Calculated properties

LAK on r2SCAN geometries predicts that an O atom (neighbours Ga at 1.82 Å (which has 4 O), Zn at 1.88 Å (4 O), Zn at 2.14 Å (4 O), In at 2.26 Å (5 O); 2.81 Å from the defect) at an O vacancy holding two H (charge 0; as two H on metals; the missing O was bonded to 2 In and 1 Ga; nearest metals Ga at 1.8 Å, In at 2.3 Å, Zn at 2.8 Å, In at 2.9 Å and Zn at 3.5 Å) in InGaZnO4 (amorphous, quench rate = 270 K/ps) (remark: such values missed their lab check; a learned potential made the glass; includes a lasting rearrangement of the glass; the sign means little, as η is near 1) has an electric quadrupole coupling constant C_Q of the O-17 nucleus of 2.72 MHz and a η (EFG) of 0.99.